First-principles data

wurtzite GaN containing 4.17 at.% boron relative to total cations, (0001)-oriented film at +2% biaxial strain, single Ga46B2N48 special quasirandom structure, monodomain
functional: DFT (r2SCAN)
remark: not checked against measurements
e33: 0.93 C/m²
e31: -0.19 C/m²
e15: -0.12 C/m²
effective e31 of a clamped film: -0.41 C/m²

wurtzite-type AlN with calcium substituted on 25% and tantalum on 12.5% of the cation sites, zero external stress, random alloy modelled by one Al30Ca12Ta6N48 SQS, no domain walls
functional: hybrid DFT (HSE06)
remark: not checked against measurements
e33: 1.82 C/m²
e31: -0.38 C/m²
e15: -0.28 C/m²
effective e31 of a clamped film: -1.74 C/m²

wurtzite Zn0.67Mg0.33O containing 8.33 at.% strontium relative to total cations, zero external stress, random alloy modelled by one Zn28Mg16Sr4O48 SQS, no domain walls
functional: r²SCAN+rVV10
remark: not checked against measurements
e33: 1.56 C/m²
e31: -0.60 C/m²
e15: -0.51 C/m²
effective e31 of a clamped film: -1.53 C/m²

wurtzite AlN with Ca on 8.33% of the cation sites and Zr on 8.33% of the cation sites, (0001) film at -2% biaxial strain, one quasi-random Al40Ca4Zr4N48 cell, single domain
functional: DFT-PBEsol
remark: not checked against measurements
e33: 1.35 C/m²
e31: -0.76 C/m²
e15: -0.54 C/m²
effective e31 of a clamped film: -1.28 C/m²

wurtzite-type Al0.75Sc0.25N with zinc substituted on 8.33% and hafnium on 8.33% of the cation sites, zero external stress, random alloy modelled by one Al28Sc12Hf4Zn4N48 SQS, no domain walls
functional: DFT (LDA)
remark: not checked against measurements
e33: 2.94 C/m²
e31: -0.79 C/m²
e15: -0.29 C/m²
effective e31 of a clamped film: -3.02 C/m²

Al/Ta co-substituted Pca2₁ ZrO2 (Al on 6.25% of cation sites, Ta on 6.25% of cation sites), stress-free, one Zr28Al2Ta2O64 SQS, monodomain, 1 = long axis, 3 = polarization direction with fluorite as the nonpolar reference
functional: r²SCAN+rVV10
remark: not checked against measurements
e33: -1.88 C/m²
e31: -2.53 C/m²
e32: -2.17 C/m²
e15: -0.40 C/m²
e24: 0.85 C/m²

wurtzite AlN containing 25 at.% scandium relative to total cations, (0001)-oriented film at -3% biaxial strain, single Al36Sc12N48 special quasirandom structure, monodomain
functional: DFT (LDA)
remark: not checked against measurements
e33: 1.53 C/m²
e31: -0.83 C/m²
e15: -0.52 C/m²
effective e31 of a clamped film: -1.52 C/m²

vacancy-compensated Co-doped Pca2₁ ZrO2, Co on 6.25% of cation sites and vacancies on 3.12% of O sites, stress-free, one Zr30Co2O62 SQS, monodomain, 1 = long axis, 3 = polarization direction with fluorite as the nonpolar reference
functional: hybrid DFT (HSE06)
remark: not checked against measurements
e33: -1.05 C/m²
e31: -1.73 C/m²
e32: -1.71 C/m²
e15: -0.27 C/m²
e24: 0.53 C/m²

wurtzite AlN with Sc on 27.1% of the cation sites, (0001) film at -1% biaxial strain, one quasi-random Al35Sc13N48 cell, single domain
functional: DFT (r2SCAN)
remark: not checked against measurements
e33: 1.86 C/m²
e31: -0.72 C/m²
e15: -0.32 C/m²
effective e31 of a clamped film: -1.61 C/m²

wurtzite Al0.67Sc0.33N in which Ca replaces 12.5% of the cations and 4.17% of the N sites are left vacant for charge compensation, zero external stress, random alloy modelled by one Al26Sc16Ca6N46 SQS, no domain walls
functional: hybrid DFT (HSE06)
remark: not checked against measurements; linear only in small strains
e33: 3.03 C/m²
e31: -0.64 C/m²
e15: -0.25 C/m²
effective e31 of a clamped film: -3.04 C/m²

wurtzite Al0.75Sc0.25N containing 25 at.% gallium relative to total cations, zero external stress, random alloy modelled by one Al24Sc12Ga12N48 SQS, no domain walls
functional: DFT (r2SCAN)
remark: not checked against measurements
e33: 1.84 C/m²
e31: -0.62 C/m²
e15: -0.27 C/m²
effective e31 of a clamped film: -1.48 C/m²

Gd/Ta co-substituted Pca2₁ ZrO2 (Gd on 3.12% of cation sites, Ta on 3.12% of cation sites), stress-free, one Zr30GdTaO64 SQS, monodomain, 1 = long axis, 3 = polarization direction with fluorite as the nonpolar reference
functional: DFT (r2SCAN)
remark: not checked against measurements
e33: -1.56 C/m²
e31: -2.11 C/m²
e32: -1.92 C/m²
e15: -0.32 C/m²
e24: 0.76 C/m²

Sc/Ta co-substituted Pca2₁ ZrO2 (Sc on 3.12% of cation sites, Ta on 3.12% of cation sites), stress-free, one Zr30ScTaO64 SQS, monodomain, 1 = long axis, 3 = polarization direction with fluorite as the nonpolar reference
functional: hybrid DFT (HSE06)
remark: not checked against measurements
e33: -1.42 C/m²
e31: -2.14 C/m²
e32: -1.81 C/m²
e15: -0.35 C/m²
e24: 0.64 C/m²

wurtzite AlN with Lu on 8.33% of the cation sites, (0001) film at +3% biaxial strain, one quasi-random Al44Lu4N48 cell, single domain
functional: r²SCAN+rVV10
remark: not checked against measurements
e33: 2.39 C/m²
e31: -0.50 C/m²
e15: -0.11 C/m²
effective e31 of a clamped film: -1.55 C/m²

Hf0.5Zr0.5O2 in space group Pca2₁ (No. 29), one Hf16Zr16O64 quasi-random supercell as a single-domain (111) film, equibiaxial strain of -1%, Voigt axes set with 1 on the long axis and 3 on the polarization vector counted from the fluorite structure
functional: DFT-PBEsol
remark: not checked against measurements
e33: -1.60 C/m²
e31: -1.32 C/m²
e32: -1.60 C/m²
e15: -0.19 C/m²
e24: 0.74 C/m²

wurtzite GaN containing 33.3 at.% indium relative to total cations, (0001)-oriented film at +2% biaxial strain, single Ga32In16N48 special quasirandom structure, monodomain
functional: r²SCAN+rVV10
remark: not checked against measurements
e33: 1.27 C/m²
e31: -0.33 C/m²
e15: -0.26 C/m²
effective e31 of a clamped film: -0.74 C/m²